Calculated properties

TiNbCu₂(100) surface (P2/m), t_film = 9.6 Å; PBEsol; work function 3.89 eV
cadmium oxide(001) surface (P4₂/mnm), t_film = 3.6 Å; r²SCAN; surface energy 0.96 J/m2; vs observed: CdO (Fm-3m): mean surface energy = 0.5 J/m² (rough surface enthalpy from heat of dissolution of powder, heat of solution calorimetry)
FeCo₂Pd(110) surface (P4mm), t_film = 7.5 Å; PBE; surface energy 1.97 J/m2
WMoSTe₃ (P3m1), neutral antisite S on the Te sublattice (site 1 of 3), 24-atom supercell, +2.4% in-plane biaxial strain, (0001)-oriented in the ordered crystal's frame; rev-vdW-DF2; mean outward shift of the defect site's first shell of neighbours -0.087 Å; largest shift of a host atom 0.093 Å
monoclinic rubidium tantalate, substitutional N impurity at the O site (site 2 of 4), N doping level: 8.33%; HSE06@PBE; calculated widest gap near the Fermi level 2.356 eV; calculated gap between filled and empty levels 2.013 eV; net spin moment of the cell 1 μB; largest spin moment on one atom 0.252 μB
Pb4SnTe5 (R-3m), (11-20) surface, 9.1 Å film; r²SCAN; ionization energy 4.80 eV
Li2GeO3 (Cmc21), (100) surface, 9.6 Å film; PBEsol; mean distance to the nearest neighbour 1.796 Å; distance between the film's outermost nuclei 7.902 Å; shortest distance between two atoms 1.716 Å
Nb6PbSn (Pm-3), neutral Pb-on-Nb antisite, 32-atom cell; PBE; density of states within about 0.4 eV of the Fermi level 0.829 states/eV per atom
CdHgTeSe (Pm); PBEsol; volume 31.5 Å³/atom
MnP-type nickel monosilicide(100) surface, t_film = 10.3 Å; PW91 (remark: doubtful: it includes the strain energy of another functional's geometry); surface energy 2.06 J/m2
cobalt, slab cut parallel to the (0001) plane, thickness ≈ 8 Å; PBE; net magnetic moment 1.67 μB/atom
alpha-quartz germanium dioxide(0001) surface (P3₂21), t_film = 9.5 Å; LDA (remark: doubtful: it includes the strain energy of another functional's geometry); surface energy 0.72 J/m2
NaCl-type tin monosulfide; LDA; highest zone-centre vibration of the computed cell 121.0 cm⁻¹
SnGe3S4, sheet; PBE; mean distance to the nearest neighbour 2.445 Å; height between the outermost atoms 2.757 Å; lattice constant a 7.583 Å; lattice constant b 8.749 Å; mean distance from Ge to its 3 nearest neighbours 2.465 Å; mean distance from Sn to its 3 nearest neighbours 2.672 Å
PtNiSi2 (Pmn21), (100) surface, 3.5 Å film; PBEsol; mean distance to the nearest neighbour 2.235 Å; distance between the film's outermost nuclei 1.768 Å; shortest distance between two atoms 2.188 Å
Ga₂AlInS₆ (R3); r²SCAN; hole mass (harmonic mean over directions) 0.624 m_e